Computed values

r2SCAN shifted to the HSE06 gap run on orthorhombic SnP₄O₁₁ (space group Cmce) finished: direct absorption onset at α = 1 μm⁻¹ = 5.84 eV, calculated excess of the optical onset over the energy gap = 0.02 eV, direct absorption onset at α = 10 μm⁻¹ = 6.12 eV, direct optical absorption coefficient α at λ = 589 nm = 0.00 per μm, ideal solar cell efficiency η (thickness L = 0.5 μm, direct absorption) = 0.0 %